polar o-phase (Pca21) HfO2 (010) film with 6 layers of metal ions and vacuum on both sides, polar axis c, 2×1 cell, bare, doped with 2 Y for Hf and 1 O vacancy per 53 Å² cell, dopants in the second cation layer at the face with the higher vacuum level before doping
functional: r2SCAN+rVV10
remark: not checked against measurements
mean effective coordination number of Y: 6.5
mean bond length of Y: 2.327 Å
mean Bader charge of Y: 2.28 e
shortest distance from Y to Y: 4.79 Å
shortest distance from Y to O vacancy: 2.15 Å
mean change in the bond vectors far from the dopants: 0.08 Å

zinc blende GaN co-doped with 8.33% Li and 16.7% Si on the cation sites, fully relaxed, single Ga36Si8Li4N48 SQS
functional: r²SCAN
remark: not checked against measurements
lattice constant a: 4.443 Å

polar Pca2₁ phase of ZrO2 with 3.12 cat.% Y and Cl on 1.56% of anion sites, fully relaxed, single Zr31YO63Cl SQS
functional: r2SCAN+rVV10
remark: not checked against measurements
lattice constant a: 5.294 Å
lattice constant b: 5.087 Å
lattice constant c: 5.102 Å

Ge(111) surface with each topmost Ge atom bonded to one H atom, etch step (*Ge)SiH(OH)2 + H2O(g) → *GeH + SiH(OH)3(g) (H2O breaking the last Si-Ge back bond), 1.25 nm² supercell
functional: r2SCAN+rVV10
remark: its k-points omit Γ, so the gap may be too wide
lowest unoccupied level of the slab (after the step, with any gaseous product gone, relative to vacuum): -3.20 eV

Sr single atom on defective free-standing 1H-MoSe2 monolayer with a four-atom vacancy (1 Mo + 3 neighbouring Se) cut from the upper side, TS for passing through the sheet
functional: r2SCAN+rVV10
deformation energy of the sheet: 1.96 eV

OH-functionalized amorphous SiO2 (4.1 groups/nm²), reaction O-H* + O-Sn(OH)3* → (O)2Sn(OH)2* + H2O (condensation; following O-H* + SnCl4 → O-SnCl3* + HCl and then O-SnCl3* + H2O → O-SnCl2(OH)* + HCl and then O-SnCl2(OH)* + H2O → O-SnCl(OH)2* + HCl and then O-SnCl(OH)2* + H2O → O-Sn(OH)3* + HCl; the grafted Sn is bonded to one O and one OH of the surface), 1.45 nm² surface cell
functional: transition-state theory on r2SCAN+rVV10
remark: not checked against measurements; one patch of a glass that a learned potential made; the products lie above the transition state
log10 of the rate constant of crossing the barrier in s⁻¹ (100 °C): 8.8
log10 of the rate constant of crossing the barrier in s⁻¹ (200 °C): 9.6
log10 of the rate constant of crossing the barrier in s⁻¹ (300 °C): 10.0
log10 of the rate constant of crossing the barrier in s⁻¹ (400 °C): 10.4

monoclinic ZrO2(010) between TiN(001) electrodes with 5.5 more O per nm², N atom (bonded to 6 Ti at 2.09 to 2.14 Å; 3.1 Å from the defect's centre; 4.3 Å into the electrode from the electrode's outer plane) at an N vacancy (4.3 Å into the electrode from the electrode's outer plane) in a stack
functional: r²SCAN
remark: one small model of the interface
Bader charge of N (ground state): -1.87 e

A-La2O3, Al_La-N_O, lowest-energy configuration for each charge state
functional: HSE06
remark: the supercell may bias an open shell's anisotropy; not checked against measurements
change in formation energy at a hydrostatic volume change of -1.5% (charge +2, Fermi level at the valence band top): 2 meV
change in formation energy at a hydrostatic volume change of +1.5% (charge +2, Fermi level at the valence band top): -19 meV
change in formation energy at -2% biaxial strain in the (001) plane (charge +2, Fermi level at the valence band top): -211 meV
change in formation energy at +2% biaxial strain in the (001) plane (charge +2, Fermi level at the valence band top): 260 meV
change in formation energy at -1% strain under uniaxial stress along [100] in the most favourable orientation (charge +2, Fermi level at the valence band top): -13 meV
change in formation energy at +1% strain under uniaxial stress along [100] in the most favourable orientation (charge +2, Fermi level at the valence band top): -40 meV

bare aluminum (111) substrate, band of the symmetric C-H stretch of CH3 bonded to N (2 modes per cell) at the reacting site after the step SiMe3* → SiMe2* + Me* (earlier: SiMe3(NMe2) dissociates at its bond to NMe2), 1.1 nm² supercell
functional: rev-vdW-DF2
remark: such values missed their lab check in r2SCAN+rVV10; the product may have lower forms
harmonic wavenumber (intensity-weighted mean): 2888 cm-1

wurtzite ZnO [P63mc], Al on Zn's site next to Mg on Zn's site, charge +1, Cs symmetry, local vibrational mode: the 3rd highest of 9
functional: r²SCAN
share of the mode's kinetic energy (on the defect's Al): 0.38
share of the mode's kinetic energy (on an O 1.79 Å from the defect's Al, the higher in share of 2 such): 0.37
share of the mode's kinetic energy (on an O 1.79 Å from the defect's Al, the lower in share of 2 such): 0.16
angle of the motion from the c axis (for the defect's Al): 20 degrees

amorphous Al2O3 bearing F, in a rearranged configuration, one impact of a neutral 50 eV Ar atom, impact along the surface normal, aimed at 0.1 Å from the centre of the broadest gap between the top-lying atoms, b = 0.39 Å relative to Al 1.4 Å below the top and b = 1.55 Å relative to O 0.9 Å below the top, slab at 0 K, depths from the host's highest atom, sign negative above it
functional: r2SCAN molecular dynamics
remark: one trajectory, not a mean; a learned potential made the glass
kinetic energy of the projectile (at 33.1 fs): 2.32 eV
kinetic energy of the projectile (at 52.9 fs): 2.14 eV
kinetic energy of the projectile (at 102.1 fs): 1.39 eV
kinetic energy of the projectile (at 124.8 fs): 1.76 eV
kinetic energy of the projectile (at 146.2 fs): 1.90 eV
kinetic energy of the projectile (at 187.4 fs): 2.00 eV

NbSi2 [#180], Ga dissolved, element-rich limits at μ_i = μ_i(pure element) or where a vacancy formation energy reaches zero, other compounds neglected
functional: optB86b-vdW on r2SCAN geometries
remark: the same calculation in r2SCAN missed its lab check
equilibrium activation energy of diffusion by Si vacancies, from its most stable site (Nb-rich): 2.33 eV
equilibrium activation energy of diffusion by Si vacancies, from its most stable site (Si-rich): 3.13 eV